- cubic rocksalt (B1) AlN with calcium and tantalum substituting 8.33% and 4.17% of the cations, respectively, stress-free, one quasi-random Al42Ca4Ta2N48 cell: r2SCAN+rVV10 effective coordination number of N 5.7, mean bond length of N 2.052 Å